rev-vdW-DF2 run on tetragonal In2AsN (P4/mmm) finished: mean density of states in a window of roughly ±0.4 eV centred on EF = 0.473 states/eV per atom
PET-OMat-S (machine-learned potential) run on rhombohedral CdZn3Se2Te2 (R3m) finished: lowest zone-center optical phonon frequency (negative if imaginary) = 27.32 cm⁻¹
MACE-MPA-0 (machine-learned potential) run on trigonal VTi2SiC4 (P3m1) finished: G_Hill = 58.25 GPa, Hill-averaged Young's modulus = 155.1 GPa, elastic tensor component C11 = 250.7 GPa, elastic tensor component C12 = 116.9 GPa, elastic tensor component C13 = 95.21 GPa, elastic tensor component C33 = 260.9 GPa
DFT-HSE06 run on orthorhombic zirconium vanadium boride (Zr2VB4) (Immm), under biaxial strain of +1.2% in the (001) plane finished: mean density of states in a window of roughly ±0.2 eV centred on EF = 0.380 states/eV per atom, strain energy per atom = 3.255 meV atom⁻¹, average in-plane normal stress (+ tensile, − compressive) = 4.168 GPa
MACE-MPA-0 (machine-learned potential) run on trigonal copper rhodium germanide (Cu3Rh4Ge2) (P-3m1) finished: elastic tensor component C44 = 58.90 GPa, Hill-averaged Poisson ratio = 0.354, polycrystalline P-wave velocity = 5.086 km s⁻¹, polycrystalline shear wave velocity = 2.418 km s⁻¹, Debye temperature derived from elastic moduli = 340.7 K
r2SCAN+rVV10 run on rhombohedral La2Te2S (R-3m) finished: calculated direct band gap = 1.464 eV
GFN1-xTB (tight binding) run on orthorhombic InAlPAs (Pmm2), uniaxial [001] strain of +1.5%, laterally clamped finished: strain energy per atom = 1.322 meV atom⁻¹, tension-positive uniaxial stress = 1.181 GPa
DFT (LDA) run on trigonal cadmium mercury zinc telluride (Cd2HgZnTe4) (P3m1) finished: enthalpy of formation = -0.31 eV atom⁻¹